{"formula": "triclinic ordered W0.5Mo0.5S4", "sg": "P1", "case": "start: r²SCAN, carriers: holes", "xc": "G0W0 from r2SCAN", "minimum directional hole effective mass (G₀W₀) [m₀]": 0.34, "assured G0W0 hole DOS effective mass [m₀]": 0.66, "hole complexity factor (G0W0)": 1.3, "assured Nv*K* for holes from single-shot GW": 1.3}
{"formula": "Zn2Sc3SbS8", "sg": "R-3m", "case": "start: HSE06, carriers: holes", "xc": "G0W0 from HSE06", "minimum directional hole effective mass (G₀W₀) [m₀]": 0.37, "G₀W₀ quasiparticle hole mass in the direction of largest mass [m₀]": 1.26, "assured G0W0 hole DOS effective mass [m₀]": 3.56, "hole complexity factor (G0W0)": 11.5, "assured Nv*K* for holes from single-shot GW": 11.5}